Sn3GeO8 (space group Immm) | DFT (PBEsol) | mixing enthalpy with respect to P42/mnm SnO<sub>2</sub> and P42/mnm GeO<sub>2</sub>: 29.60 meV atom⁻¹